First-principles data

| Compound | Case | Method | Remark | Result |
|---|---|---|---|---|
| a-InZnO (In:Zn = 2:1) | O atom (neighbours In at 2.07 Å (which has 4 O), In at 2.15 Å (6 O), In at 2.24 Å (6 O), In at 2.30 Å (6 O)), melt-quench model no. 3, without defects | r2SCAN | not checked against measurements; a learned potential made the glass | initial-state O 1s core-level binding energy shift relative to the O average in the defect-free film 0.30 eV |
| amorphous indium gallium zinc oxide with an atomic ratio of In:Ga:Zn = 3:1:2 | O atom (bonded to 1 In, 2 Ga and 1 Zn; 3.89 Å from the defect) at interstitial H (charge +1; as a hydroxyl; nearest metals In at 2.5 Å, Ga at 2.5 Å, In at 2.6 Å, In at 2.7 Å and Zn at 2.8 Å) | r2SCAN | not checked against measurements; a learned potential made the glass; without the cell's charged background, about 0.2 eV higher per unit of positive charge; with the core hole its sign may differ | initial-state O 1s core-level binding energy shift relative to the O average in the defect-free film 0.06 eV; initial-state chemical shift of the O 1s XPS binding energy from the same atom's defect-free value 0.18 eV |
| a-InGaO (In:Ga = 2:1) | O atom (bonded to 3 In and 1 Ga; 3.39 Å from the defect) at an O vacancy (charge +2; the missing O was bonded to 4 In; nearest metals In at 2.1 Å, In at 2.2 Å, In at 2.4 Å, In at 2.7 Å and In at 3.2 Å) | r2SCAN | not checked against measurements; a learned potential made the glass; without the cell's charged background, about 0.2 eV higher per unit of positive charge; with the core hole its sign may differ | initial-state O 1s core-level binding energy shift relative to the O average in the defect-free film -0.18 eV; initial-state chemical shift of the O 1s XPS binding energy from the same atom's defect-free value -0.20 eV |
| amorphous indium gallium zinc oxide with an atomic ratio of In:Ga:Zn = 5:1:6 | O atom (bonded to 1 In, 1 Ga and 1 Zn; 3.16 Å from the defect) at interstitial H (charge +1; as a hydroxyl; nearest metals Zn at 2.4 Å, Ga at 2.6 Å, Zn at 2.6 Å, Zn at 2.7 Å and In at 2.8 Å) | r2SCAN | not checked against measurements; a learned potential made the glass; without the cell's charged background, about 0.2 eV higher per unit of positive charge; with the core hole its sign may differ | initial-state O 1s core-level binding energy shift relative to the O average in the defect-free film 0.00 eV; initial-state chemical shift of the O 1s XPS binding energy from the same atom's defect-free value 0.13 eV |